TiVO3 (#161) by r2SCAN+U with independent particles and r2SCAN+U's gap -> polarization anisotropy of the absorption onset 0.00 eV, electronic contribution to the relative permittivity at the independent-particle level 10.75, absorption coefficient at 589 nm 47.85 per μm, theoretical maximum solar cell efficiency for a film 30 nm thick 14.0 %
Cu2In2O5 (#33) by r2SCAN+U with independent particles and r2SCAN+U's gap -> polarization anisotropy of the absorption onset 0.13 eV, electronic contribution to the relative permittivity at the independent-particle level 4.92, absorption coefficient at 589 nm 1.02 per μm, theoretical maximum solar cell efficiency for a film 30 nm thick 3.9 %
TiNb3O6 (#182) by r2SCAN+U with independent particles and r2SCAN+U's gap -> polarization anisotropy of the absorption onset 0.41 eV, electronic contribution to the relative permittivity at the independent-particle level 11.05, absorption coefficient at 589 nm 19.62 per μm, theoretical maximum solar cell efficiency for a film 30 nm thick 7.9 %
Mg3Te2Se2 (#14), gap: HSE06, wavelength: 589, thickness: 500 by r2SCAN with independent particles and HSE06's gap -> polarization anisotropy of the absorption onset 0.45 eV, absorption coefficient at 589 nm 0.00 per μm, theoretical maximum solar cell efficiency for a film 500 nm thick 8.3 %, electronic contribution to the relative permittivity at the independent-particle level 5.77
ZnAs2 (P21/c) by r2SCAN with independent particles and HSE06's gap -> polarization anisotropy of the absorption onset 0.72 eV, electronic contribution to the relative permittivity at the independent-particle level 10.78, theoretical maximum solar cell efficiency for a film 500 nm thick 27.1 %, absorption coefficient at 589 nm 7.41 per μm
Cu2Hg3Ga2S2Cl6 (P-1), gap: own, wavelength: 1064, thickness: 500 by r2SCAN with independent particles and HSEsol's gap -> polarization anisotropy of the absorption onset 0.53 eV, absorption coefficient at 1064 nm 0.00 per μm, theoretical maximum solar cell efficiency for a film 500 nm thick 11.3 %, electronic contribution to the relative permittivity at the independent-particle level 4.61
AlCr12Rh7O48 (R3), gap: HSE06, wavelength: 589, thickness: 30 by r2SCAN+U with independent particles and HSE06's gap -> polarization anisotropy of the absorption onset 0.00 eV, absorption coefficient at 589 nm 0.00 per μm, theoretical maximum solar cell efficiency for a film 30 nm thick 11.5 %, electronic contribution to the relative permittivity at the independent-particle level 6.70
Na3Cu3SeS2 (#63) by r2SCAN+rVV10 with independent particles and HSE06's gap -> polarization anisotropy of the absorption onset 2.53 eV, electronic contribution to the relative permittivity at the independent-particle level 6.01, theoretical maximum solar cell efficiency for a film 500 nm thick 31.5 %, absorption coefficient at 589 nm 5.47 per μm
Tl12GeO4(TeO3)4 (#217) by r2SCAN with independent particles and HSE06's gap -> polarization anisotropy of the absorption onset 0.00 eV, electronic contribution to the relative permittivity at the independent-particle level 4.88, theoretical maximum solar cell efficiency for a film 500 nm thick 8.5 %, absorption coefficient at 589 nm 0.00 per μm
SnMoO4 (#88) by r2SCAN with independent particles and HSE06's gap -> polarization anisotropy of the absorption onset 0.38 eV, electronic contribution to the relative permittivity at the independent-particle level 6.39, theoretical maximum solar cell efficiency for a film 500 nm thick 8.9 %, absorption coefficient at 589 nm 0.00 per μm
Si2O3 (R-3c), gap: HSE06, wavelength: 589, thickness: 500 by r2SCAN with independent particles and HSE06's gap -> polarization anisotropy of the absorption onset 0.33 eV, absorption coefficient at 589 nm 0.00 per μm, theoretical maximum solar cell efficiency for a film 500 nm thick 0.0 %, electronic contribution to the relative permittivity at the independent-particle level 2.60, Abbe number 42.5
YTa2O5N (#7), gap: HSE06, wavelength: 589, thickness: 500 by r2SCAN with independent particles and HSE06's gap -> polarization anisotropy of the absorption onset 0.11 eV, absorption coefficient at 589 nm 0.00 per μm, theoretical maximum solar cell efficiency for a film 500 nm thick 0.0 %, electronic contribution to the relative permittivity at the independent-particle level 5.06, Abbe number 25.3